Calculated properties

WC predicts that trigonal ZrTaNb (space group P3m1) (-2.4% biaxial strain in the (0001) plane) has a DOS near EF (about ±0.2 eV) of 1.294 states/eV per atom, an average Fermi velocity of 3.114 10⁵ m/s, a strain-induced change in total energy of 14.44 meV atom⁻¹ and a mean in-plane normal stress in the tension-positive convention of -5.204 GPa.
r²SCAN predicts that ScCoTiSi2 (space group C2/m) has a DOS near EF (about ±0.2 eV) of 0.534 states/eV per atom.
SCAN predicts that rhombohedral HfSb (space group R3m) has a DOS near EF (about ±0.2 eV) of 0.302 states/eV per atom and an average Fermi velocity of 3.080 10⁵ m/s.
GGA-PBEsol gives tetragonal FeNiCu2 (space group I-4m2) (on the lattice of FePtCu2) a DOS near EF (about ±0.2 eV) of 0.939 states/eV per atom, an average Fermi velocity of 2.507 10⁵ m/s, a spin polarization around the Fermi energy of -65.19 %, a highest spin moment of any atom of 2.913 μB, a MCA energy (positive for easy-axis anisotropy) of -0.060 meV atom⁻¹ and a uniaxial magnetocrystalline anisotropy constant Ku (positive for easy axis) of -0.773 MJ/m³.
SCAN predicts that tetragonal TiPtGe (space group P4/nmm) (+1.5% biaxial strain in the (001) plane) has a DOS near EF (about ±0.2 eV) of 0.348 states/eV per atom.
DFT-LDA predicts that hexagonal palladium monotelluride (PdTe) (space group P63mc) has a DOS near EF (about ±0.2 eV) of 0.866 states/eV per atom.
TM gives Re5Ni (space group P4/mmm) (on the lattice of Mn5Ni) a DOS near EF (about ±0.2 eV) of 0.672 states/eV per atom.
DFT-LDA predicts that Mg3Cu4Al (space group I4/mmm) has a DOS near EF (about ±0.2 eV) of 0.221 states/eV per atom.
SOGGA gives Nb2Au4Cd3 (space group P-3m1) a DOS near EF (about ±0.2 eV) of 0.590 states/eV per atom.
DFT-LDA predicts that tetragonal Ta8Si (space group I4/mmm) has a DOS near EF (about ±0.2 eV) of 0.906 states/eV per atom.
LAK predicts that hexagonal Zr6AuBi2 (space group P-62m) has a DOS near EF (about ±0.2 eV) of 0.575 states/eV per atom.
SCAN gives tetragonal LaIr2Zn2 (space group I4/mmm) a DOS near EF (about ±0.2 eV) of 0.436 states/eV per atom.
r²SCAN predicts that V5Mo2 (space group I4/mmm) has a DOS near EF (about ±0.2 eV) of 1.201 states/eV per atom.
GGA-PBEsol gives CaO2 (space group Fm-3m) (remark: doubtful: a missing or small moment may come from starting with too little spin, or none) a DOS near EF (about ±0.2 eV) of 1.969 states/eV per atom, an average Fermi velocity of 2.151 10⁵ m/s and a total-energy difference E − E_I4/mmm of 672.8 meV atom⁻¹.
DFT-LDA gives tetragonal TiPt7 (space group I4/mmm) (+1% biaxial strain in the (001) plane) a DOS near EF (about ±0.2 eV) of 0.942 states/eV per atom.
MGGAC gives tetragonal Zn4NiAuGa2 (space group P4/mmm) a DOS near EF (about ±0.2 eV) of 0.343 states/eV per atom.